Calculated properties

crystal; space group; system; theory; remark; result
ligand redistribution PtF6(g) + GeH4(g) → PtHF5(g) + GeH3F(g); -; -; PBE0-D3(BJ)//ωB97X-D3(BJ); "not checked against measurements; a species has a lower, rearranged form; strong spin-orbit coupling is left out"; H(products) − H(reactants) at 298 K -148.8 kJ/mol
pseudomorphic Si0.5Ge0.5 on Si(001); -; "Ge atom (bonded to 3 Si at 2.37 to 2.40 Å and 1 Ge at 2.44 Å; 3.9 Å from the defect's centre; 4.9 Å into the Si0.5Ge0.5 from the interface) at a Ge vacancy (charge 0; 2.1 Å into the Si0.5Ge0.5 from the interface) in a stack"; PBEsol ΔSCF on HSE06 geometries; "atoms' shifts narrowly missed their lab check; one small model of the interface"; "Ge 2p core-level shift relative to the same atom in the defect-free structure -0.11 eV; Ge 2p initial-state shift referenced to the same atom without the defect -0.05 eV; screening part of the defect-induced Ge 2p core-level shift (same atom, with vs. without the defect) -0.06 eV"
the gas-phase ligand exchange Ni(EtCp)2 + Al(CH3)3 → Ni(EtCp)(CH3) + Al(EtCp)(CH3)2; -; -; transition-state theory with Eckart tunneling on r²SCAN-D4//ωB97X-D3(BJ); not checked against measurements; "log10(k_∞/cm³ molecule⁻¹ s⁻¹) at 100 °C -24.6; log10(k_∞/cm³ molecule⁻¹ s⁻¹) at 200 °C -21.2; log10(k_∞/cm³ molecule⁻¹ s⁻¹) at 300 °C -19.0; log10(k_∞/cm³ molecule⁻¹ s⁻¹) at 400 °C -18.1"
InGaZnO4 in the amorphous state; -; "Ga atom (bonded to 5 O; 3.45 Å from the defect) at an O vacancy with one H 4.1 Å away (charge -1; as H on metal; the missing O was bonded to 2 Ga and 1 Zn; the metals nearest to the vacant site are In at 2.0 Å, In at 2.1 Å, In at 2.4 Å, Ga at 2.8 Å and Ga at 3.5 Å)"; DFT (r2SCAN); "such values missed their lab check; a learned potential made the glass; it may ionize in a larger cell; metals trap two of the electrons, and in HSE06 such forms are almost never as stable as charge +1"; "gallium-71 quadrupolar coupling C_Q -13.4 MHz; quadrupole asymmetry parameter η 0.40"
elementary step CH2C* → CHC* + H* on N-covered Ir(111) with 3.9 preadsorbed N atoms per nm²; -; slab cell with a surface area of 1.03 nm²; harmonic transition-state theory on RPBE//rev-vdW-DF2; -; "log₁₀ of the forward rate constant k_f (s⁻¹) at 200 °C -3.8; log₁₀ of the forward rate constant k_f (s⁻¹) at 300 °C -0.8; log₁₀ of the forward rate constant k_f (s⁻¹) at 400 °C 1.4; 300 °C reverse rate constant per site at unit coverages, log10(k/s⁻¹) 6.2"
SiO2(0001) (α-quartz, bare, siloxane termination); -; reaction H2 → H* + H* (dissociative adsorption), A_cell = 1.44 nm²; HSE06-D3(BJ)//r²SCAN+rVV10; not checked against measurements; "adsorption energy E_ads of the reactant (negative = exothermic) -0.06 eV; energy of reaction from the separated reactants to the product, minimized over the sites tried 0.29 eV"
acetic acid attack in water that cleaves the Si–O bond of a SiF3-OSiH3 cluster used to model SiO2; -; plus 3 explicit H2O, etchant conc. 1 M, proceeding associatively; ωB97M-V/SMD//B3LYP-D4; "this method missed its lab check; the change with temperature is unreliable"; "Gibbs free energy of activation ΔG‡ at 80 °C for the greatest climb from the reactants or any previously reached minimum 60.8 kJ/mol; per-bond log10 TST rate (rate in s⁻¹) for 1 M etchant at T = 80 °C 3.9"
hydroxylated α-Al2O3(0001), with 15.3 bridging OH per nm²; -; "band of the bend of OH bonded to two Al (the highest in wavenumber of 3 such; 3 modes per cell) at the reacting site before the step O-H* + Si(nPr)Cl3 → O-Si(nPr)Cl2* + HCl, 1.4 nm² cell"; DFT (PBEsol); "not checked against measurements; rough, from few k-points"; sum of the two in-plane components of the infrared intensity per cell 550 km/mol
ZrSiO4; I41/amd; N on O's site next to P on Si's site, charge 0, Cs symmetry, atom: the defect's P, with 1 N and 3 O as neighbours; DFT (r2SCAN); -; "on-site IFC along the stiffest principal axis (rest of the lattice fixed) 69.2 eV/Å²; on-site IFC (intermediate axis, other atoms fixed) 52.8 eV/Å²; on-site IFC (softest axis, other atoms fixed) 45.9 eV/Å²"
hydroxylated wurtzite ZnO(0001), with 5.6 bridging OH per nm²; -; "surface O atom (bonded to H and Zn; accepting 2 H bonds from O; 0.6 Å above the adsorbate-free surface's top heavy atom) beside intact adsorbed H2O, coverage 0.92 per nm²"; r²SCAN ΔSCF on r²SCAN+rVV10 geometries; "the slab has an unscreened polarization field; the slab's own field lowers the top's lines by roughly 0.2 eV against the substrate's; a bond of the surface opens"; "O 1s binding energy (referenced to the vacuum level of the adsorbate-free surface, calibrated to one measured line) 534.23 eV; oxygen 1s core-electron binding energy shift (ΔCEBE) from the same level in the substrate 0.96 eV; initial-state O 1s chemical shift referenced to the substrate signal -0.39 eV"
MFM capacitor at 0 V (ferroelectric: Pca21 Hf0.5Zr0.5O2 (111), both electrodes: Pt (111)); -; 6 cation planes thick, ordered alloy, fcc Pt strained to fit the film, abrupt single-domain model, polarization counted from cubic fluorite, with La in place of all the outermost cations and 1/2 O removed for each outermost cation at its top interface; RPBE on r²SCAN+rVV10 geometries; "not checked against measurements; an electrode reconstructed"; "average electron barrier of the two contacts, poled up minus poled down -0.13 eV; areal energy difference ΔE/A (polarised up minus polarised down) -0.18 J/m^2"
diamond-cubic Ge; Fd-3m; C on Ge's site next to a vacancy of Ge, at the measured lattice, charge -2, spin 1, about Cs symmetry, nucleus: Ge with 4 Ge at 2.46 to 2.51 Å, 4.92 Å from the atom with the most spin, mean of 2 alike; DD-PBE0 on HSE06 geometries; -; spin density integrated over the atom's Voronoi cell 0.022 electrons
hydroxylated h-La2O3(0001) with 10.0 OH nm⁻²; -; "surface O atom (bonded to 2 H and 2 La; donating an H bond to Cl, donating an H bond to O; 0.2 Å above the adsorbate-free surface's top heavy atom) beside intact adsorbed HfCl4, coverage = 0.83/nm2"; r²SCAN ΔSCF on r²SCAN+rVV10 geometries; "its lab check passed, but had no case like this; one of several forms of this termination; the surface is metastable, as it has a lower form; the substrate's O line converged slowly; a bond of the surface opens"; initial-state O 1s chemical shift referenced to the substrate signal 2.19 eV
one O2 molecule on free-standing 1L h-BN with a triangular nonavacancy of six B and three N, its 9 pore-edge atoms each bearing one H; -; -; rev-vdW-DF2 on r²SCAN+rVV10 geometries; r2SCAN+rVV10 missed its lab check on the few such cases measured; energy of the physisorbed state relative to the separated adsorbate and surface -0.127 eV
bare, unpassivated (-111) surface of the monoclinic polymorph of ZrO2; -; "O atom (bonded to H and O, and to Zr of the surface; donating an H bond to O) of intact adsorbed H2O2, coverage = 0.75/nm2"; r²SCAN on r²SCAN+rVV10 geometries; at best metastable, as a reacted form is lower; O Bader charge (ground state) -0.75 e
the aqueous equilibrium [Sb(OH)6]⁻ + C2H4O2 ⇌ [Sb(C2H3O2)(OH)5]⁻ + H2O; -; ligand, in any protonation state: acetate; r²SCAN-D4/SMD//B3LYP-D4 with no outer waters; not checked against measurements, and ωB97M-V/SMD's mean absolute error on binding constants is 9.3 log units; log K at 25 °C 1.0
In at the Σ7 (321)[-111] symmetric tilt grain boundary in bcc Mo; -; 1 solute atom per 0.93 nm²; DFT (r2SCAN); not checked against measurements; E_seg^FS (substitutional site in bulk Mo → as-cleaved surface site, negative = bound) -1.98 eV
product complex of the gas-phase protolysis MnCp2 + CH3SH → Mn(CH3S)Cp + CpH; -; sextet; ωB97X-D3(BJ); -; "overall charge on the first reactant's atoms by Hirshfeld (stockholder) partitioning 0.23 e; α minus β electron population on the first reactant's atoms 4.87"
aqueous [Hg(NO3)(OH)(H2O)3]; -; "square pyramidal, singlet, ligand bound by 1 O; ligand, in any protonation state: nitrate"; ωB97M-V/SMD//B3LYP-D4 with 12 explicit outer waters; -; total intrinsic atomic orbital (IAO) charge on the outer waters 0.02 e
gallium(III) arsenide; -; complex of a C-on-As substitution and an As vacancy defect (C_{As}–Vac_{As}), charge -1, spin 1/2, about C1 symmetry, nucleus: Ga with 4 As at 2.45 to 2.48 Å, 4.09 Å from the atom with the most spin; r²SCAN on HSE06 geometries; this charge is never the stable one; spin density integrated over the atom's Voronoi cell 0.028 electrons
bare Al(111); -; ordered monolayer of the thiol C12H10S (R-SH → RS* + ½ H2, R = biphenyl-4-yl), 4.15 molecules per nm², 2 per cell; rev-vdW-DF2; not checked against measurements; surface work function prior to functionalisation 4.23 eV
gaseous SiCpH2⁻; -; singlet, anion of: (cyclopentadienyl)dihydridosilicon; ωB97X-D3(BJ); -; "q_Hirshfeld(Si) -0.20 e; Hirshfeld charge of the cyclopentadienyl ligand -0.48 e; Hirshfeld charge on each terminal H atom bonded to the central Si -0.16 e"
AlH(N(CH3)3)/RuAl(110) (Al/Ru termination); -; -; RPBE//rev-vdW-DF2; the same calculation in rev-vdW-DF2 missed its lab check; formation energy referenced to solid Al and gas-phase CH4, NH3 and H2 1.30 eV
gallium(III) nitride; -; complex of a Mn-on-Ga substitution and a Sc-on-Ga substitution (Mn_{Ga}–Sc_{Ga}), charge -1, spin 5/2, about Cs symmetry, nucleus: Mn with 4 N at 2.06 to 2.08 Å, part of the defect and with the most spin; hybrid DFT (HSE06); "transition-metal guests' couplings missed their lab check; the orbital term is left out, and may be large"; "principal value of A(⁵⁵Mn) with the smallest absolute value -107 MHz; intermediate-magnitude principal value of the ⁵⁵Mn hyperfine tensor -107 MHz; ⁵⁵Mn principal hyperfine coupling constant (largest in magnitude) -108 MHz; core contribution to the isotropic hyperfine coupling A_iso(⁵⁵Mn) -224 MHz"
Cl/Si(100)-p(2×2) (single adatom, clean surface with buckled dimers); -; -; transition-state theory on r²SCAN+rVV10; this method missed its lab check on barriers; "hopping rate per path in the second easiest direction at 25 °C 3.6e-12 s⁻¹; hopping rate per path in the second easiest direction at 100 °C 2.5e-07 s⁻¹; hopping rate per path in the second easiest direction at 250 °C 0.083 s⁻¹; hopping rate per path in the second easiest direction at 400 °C 96 s⁻¹"
heavily doped SiGe (F-43m) with 3.12% substitution of Ge by V ([V] = 7.3×10²⁰ cm⁻³); -; chemically ordered alloy, periodic neutral impurities, r2SCAN lattice of the undoped host, spin-orbit coupling neglected; LAK on r²SCAN geometries; not checked against measurements; ratio of free-hole concentration to dopant concentration 1
unmodified AlN (10-10) surface; -; ordered monolayer of the alcohol C4H10O (R-OH → RO* + H*, R = butyl, H* on a surface anion), molecules packed at 3.24 per nm², 1 to a cell; rev-vdW-DF2; "this kind of calculation missed its lab check; such tilts were far too large"; tail tilt angle θ from the surface normal 85 °
the aqueous cleavage of the Si-C bond of SiF3-CH2Cl (a cluster model of a low-k film, as made or after a plasma) by HF2⁻; -; 3 further explicit waters, etchant at 1 mol/L, associative path; DLPNO-CCSD(T)/CBS//B3LYP-D4 plus ωB97M-V/SMD solvation; this method missed its lab check; "Gibbs free energy of activation ΔG‡ at 25 °C for the greatest climb from the reactants or any previously reached minimum 93.7 kJ/mol; per-bond log10 TST rate (rate in s⁻¹) for 1 M etchant at T = 25 °C -3.6"
beta-silicon nitride; -; complex of a Ge-on-Si substitution and antisite Si on the N sublattice (Ge_{Si}–Si_{N}), charge +2, spin 1/2, on the N site with 3 Si at a mean 1.74 Å, about Cs symmetry, nucleus: N with 3 Si at 1.74 to 1.75 Å, 2.74 Å from the atom with the most spin, mean of 2 alike; r²SCAN on HSE06 geometries; in a test radical the isotropic part was over 25% off the all-electron value; "isotropic hyperfine parameter A_iso of ¹⁴N 15.4 MHz; ¹⁴N anisotropic hyperfine constant b (A∥ = a + 2b) 4.14 MHz"
3C-silicon carbide; -; Mg-on-Si substitution (Mg_{Si}), 3C phase, defect charge 0, total spin 1, near-C3v symmetry; DD-PBE0 on HSE06 geometries; -; "total spin population on the C atoms 1.83 electrons; total spin population on the Mg atoms 0.10 electrons; total spin population on the Si atoms 0.07 electrons"
fluorite calcium fluoride; -; Y-on-Ca substitution (Y_{Ca}), spin-polarized, total moment 1 μB at charge state 0 and 0 μB at charge state -1, not the lowest-energy structure but a metastable one at charge state -1; HISS + one-dimensional multiphonon theory with HSE06 coupling; "one charge is never the lowest (negative U); one charge would lose its carrier to a band; such values missed their lab check badly, and real capture can be far faster"; electron trapping cross-section at 300 K, direct multiphonon mechanism, trap charge 0 before capture 6.9e-20 cm²
clean (0001) surface of ruthenium; -; "C atom (bonded to O and 2 C, and to Ru of the surface; one of 2 alike) of intact adsorbed 2,2,6,6-tetramethyl-3,5-heptanedione (enol), coverage = 0.63/nm2"; r²SCAN+rVV10; -; "length of the C–O bond 1.39 Å; smallest bonded C–C distance 1.47 Å; C-C bond length (max) 1.55 Å; length of the C-Ru bond to the substrate 2.26 Å; height above the topmost non-hydrogen atom of the adsorbate-free surface 2.1 Å"